Computed values

Q: What does r²SCAN+rVV10 on rescaled rev-vdW-DF2 geometries give for outward diffusion of P at the Si-terminated hexagonal MoSi$_{2}$(10-11) surface (phosphorus at 1.4 atoms/nm², resurfacing from the most favorable site at most 2.15 Å deep to the most favorable surface site) (remark: not checked against measurements; a host atom moved far off its site; metastable, as a structure with a displaced host atom lies over 1 eV lower; the saddle leads to a state with a displaced host atom)?
A: The overall barrier (without zero-point energy) is 0.77 eV.

Q: What does HSE06-D3(BJ)//r²SCAN+rVV10 give for the etch step (*Ge)GeF3 + F(g) → *Ge• + GeF4(g) (F• breaking the last Ge-Ge back bond; once the site has reacted with 2 F2) on Ge(111) with one F on each top Ge atom (1.25 nm² slab cell) (remark: this method missed its lab check on barriers; an adsorbed atom starts beneath the surface; its electronic state is in doubt; no saddle was found; semilocal DFT tends to lower or remove radicals' barriers)?
A: The overall barrier (largest rise from any state to a later one, desorption included) is 0.37 eV.